DFT results

ZnSi$_3$P$_2$ in No. 5
functional: LAK
theoretical bandgap energy: 1.32 eV